According to v2-sregTM, Sc3N2 (P-3m1) (+1.5% biaxial strain in the (0001) plane) has a density of states within about 0.2 eV of the Fermi energy of 0.327 states/eV per atom. According to DFT-PBEsol, monoclinic MnNiP4 (P2/m) has a density of states within about 0.2 eV of the Fermi energy of 0.167 states/eV per atom, a Voigt–Reuss–Hill shear modulus of 133.5 GPa, a VRH Young's modulus of 320.9 GPa, an isotropic Poisson ratio (VRH) of 0.202, a polycrystalline longitudinal elastic wave velocity vl of 8.335 km/s and a shear sound speed (polycrystalline) of 5.095 km/s. At the DFT (LDA) level, orthorhombic La4PtIn3 (Pmm2) (on the lattice of La4NiIn3) shows a density of states within about 0.2 eV of the Fermi energy of 1.012 states/eV per atom. According to rev-vdW-DF2, tetragonal Sr2PtZnN (P4/mmm) (on the lattice of Sr2NiZnN) (remark: doubtful) has a density of states within about 0.2 eV of the Fermi energy of 0.615 states/eV per atom. At the SCAN level, tetragonal ScZr2Si (I-4m2) shows a density of states within about 0.2 eV of the Fermi energy of 0.903 states/eV per atom and an average band velocity magnitude at EF of 2.715 10⁵ m/s. At the TPSS level, tetragonal TaHf2W3 (P4/mmm) (on the lattice of TaNb2W3) shows a density of states within about 0.2 eV of the Fermi energy of 1.206 states/eV per atom. At the DFT-PBEsol level, Cu5Sn (R32) (on the lattice of Cu5Ge) shows a density of states within about 0.2 eV of the Fermi energy of 0.262 states/eV per atom, an orientationally averaged unscreened plasma frequency of 6.985 eV, a ħω_p,ab of 7.090 eV, a c-axis unscreened plasma energy of 6.771 eV, a (ρλ)_avg over directions of 9.557 10⁻¹⁶ Ω m² and a product of resistivity and electron mean free path in the ab plane of 8.912 10⁻¹⁶ Ω m². According to mBEEF, tetragonal TaW4 (I4/mmm) has a density of states within about 0.2 eV of the Fermi energy of 0.302 states/eV per atom. According to DFT (LDA), tetragonal Hf2CN (P4/nmm) has a density of states within about 0.2 eV of the Fermi energy of 0.196 states/eV per atom. At the SCAN level, AlB2-type ZrB2 (+3% shear strain between [0001] and [1-100]) shows a density of states within about 0.2 eV of the Fermi energy of 0.104 states/eV per atom, an energy relative to the unstrained structure of 7.423 meV per atom and a τ of 7.774 GPa. According to DFT-PBEsol, Au2AgIn (I-4m2) has a density of states within about 0.2 eV of the Fermi energy of 0.292 states/eV per atom, an average band velocity magnitude at EF of 10.90 10⁵ m/s, a Voigt–Reuss–Hill shear modulus of 26.54 GPa, a VRH Young's modulus of 74.47 GPa, an elastic stiffness coefficient c11 of 151.2 GPa and an elastic stiffness coefficient c12 of 129.2 GPa. According to DFT-PBEsol, cubic RuNiZnGa (F-43m) has a density of states within about 0.2 eV of the Fermi energy of 0.390 states/eV per atom, an average band velocity magnitude at EF of 5.312 10⁵ m/s, a Voigt–Reuss–Hill shear modulus of 80.77 GPa, a VRH Young's modulus of 213.4 GPa, an elastic stiffness coefficient c11 of 267.6 GPa and an elastic stiffness coefficient c12 of 164.6 GPa. According to DFT-HSE06, LaZrSi (P4/nmm) has a density of states within about 0.2 eV of the Fermi energy of 1.039 states/eV per atom. At the DFT-PBEsol level, tetragonal Mn3Ge (I4/mmm) (+0.5% biaxial strain in the (100) plane) (remark: not the ground state) shows a density of states within about 0.2 eV of the Fermi energy of 0.753 states/eV per atom, an average band velocity magnitude at EF of 2.598 10⁵ m/s, a spin polarization near the Fermi level of -9.65 %, a maximum site-projected spin moment of 1.783 Bohr magnetons, an energy relative to the unstrained structure of 0.489 meV per atom and a mean in-plane normal stress in the tension-positive convention of 1.227 GPa. Measurements on unstrained Mn3Ge (D0_22, I4/mmm) find an ordered moment of 1.9 μB (for Mn, 298 K, composition Mn3.4Ge, site II). At the DFT-HSE06 level, orthorhombic TaPd2 (Immm) (remark: doubtful: the average over energy may be far from the value at the Fermi level itself, and can even change the other way) shows a density of states within about 0.2 eV of the Fermi energy of 0.454 states/eV per atom. According to DFT-PBEsol, trigonal Ga2Al2AsSb3 (P3m1) (-2% biaxial strain in the (11-20) plane) has a density of states within about 0.2 eV of the Fermi energy of 0.034 states/eV per atom, an energy relative to the unstrained structure of 7.807 meV per atom and a mean in-plane normal stress in the tension-positive convention of -2.307 GPa. At the DFT-PBEsol level, La2Ge2Se (R-3m) shows a density of states within about 0.2 eV of the Fermi energy of 0.365 states/eV per atom. According to DFT-HSE06, monoclinic InGa2BSb3P (Cm) (on the lattice of InGa2BAs3P) has a density of states within about 0.2 eV of the Fermi energy of 0.046 states/eV per atom. According to DFT-PBEsol, tetragonal CoNi5 (P4/mmm) has a density of states within about 0.2 eV of the Fermi energy of 1.372 states/eV per atom, a spin polarization near the Fermi level of -75.61 % and a maximum site-projected spin moment of 1.711 Bohr magnetons. According to DFT-HSE06, TiV2S4Se2 (P-3m1) (on the lattice of TiSn2S4Se2) has a density of states within about 0.2 eV of the Fermi energy of 0.364 states/eV per atom, a spin polarization near the Fermi level of 70.93 % and a maximum site-projected spin moment of 1.763 Bohr magnetons. According to DFT-r2SCAN, monoclinic BaCaN4 (C2) has a density of states within about 0.2 eV of the Fermi energy of 0.463 states/eV per atom. According to DFT-HSE06, tetragonal BaMgInSn2 (I-4m2) has a density of states within about 0.2 eV of the Fermi energy of 0.338 states/eV per atom, a Voigt–Reuss–Hill shear modulus of 13.55 GPa, a VRH Young's modulus of 36.40 GPa, an elastic stiffness coefficient c11 of 63.34 GPa, an elastic stiffness coefficient c12 of 19.75 GPa and an elastic stiffness coefficient c13 of 30.88 GPa. According to AM05, rhombohedral Hf2Mn3Ir (R-3m) (-3% biaxial strain in the (11-20) plane) (remark: not the ground state) has a density of states within about 0.2 eV of the Fermi energy of 0.915 states/eV per atom, a spin polarization near the Fermi level of 19.32 % and a maximum site-projected spin moment of 1.828 Bohr magnetons. According to DFT-r2SCAN, tetragonal LuSi2 (I4_1/amd) has a density of states within about 0.2 eV of the Fermi energy of 0.318 states/eV per atom, an orientationally averaged unscreened plasma frequency of 5.242 eV, a ħω_p,ab of 4.274 eV, a c-axis unscreened plasma energy of 6.776 eV, a (ρλ)_avg over directions of 14.60 10⁻¹⁶ Ω m² and a product of resistivity and electron mean free path in the ab plane of 20.05 10⁻¹⁶ Ω m². At the DFT (LDA) level, tetragonal Sc4La (I4/m) shows a density of states within about 0.2 eV of the Fermi energy of 1.719 states/eV per atom. According to DFT-PBEsol, ZrWB4 (Immm) has a density of states within about 0.2 eV of the Fermi energy of 0.274 states/eV per atom, a Voigt–Reuss–Hill shear modulus of 218.6 GPa, a VRH Young's modulus of 525.7 GPa, an isotropic Poisson ratio (VRH) of 0.203, a polycrystalline longitudinal elastic wave velocity vl of 7.849 km/s and a shear sound speed (polycrystalline) of 4.792 km/s. According to DFT (LDA), rhombohedral V6C3N (R3) (on the lattice of Ta6C3N) has a density of states within about 0.2 eV of the Fermi energy of 0.894 states/eV per atom. According to mBEEF, IrIn6 (P4/mmm) (-1% biaxial strain in the (001) plane) has a density of states within about 0.2 eV of the Fermi energy of 0.466 states/eV per atom. According to GAM, orthorhombic Hf2Ta2CN3 (Cmmm) (on the lattice of Hf2Zr2CN3) has a density of states within about 0.2 eV of the Fermi energy of 0.303 states/eV per atom. At the DFT-r2SCAN level, trigonal Li5In4 (P-3m1) shows a density of states within about 0.2 eV of the Fermi energy of 0.158 states/eV per atom. At the SCAN level, orthorhombic V2Nb2CN3 (Pmm2) shows a density of states within about 0.2 eV of the Fermi energy of 0.488 states/eV per atom. At the DFT-r2SCAN level, monoclinic Hg2GaAl (C2/m) (on the lattice of Zn2GaAl) shows a density of states within about 0.2 eV of the Fermi energy of 0.284 states/eV per atom and an average band velocity magnitude at EF of 13.35 10⁵ m/s.